Simulation summary

C15 TiCr2, Sb as a dilute alloying solute by r2SCAN => solution energy of Sb on the Ti site 0.47 eV, E_sol(Sb_Ti) at the solubility limit 2.25 eV, change in supercell volume on replacing one titanium atom with antimony 1.7 Å³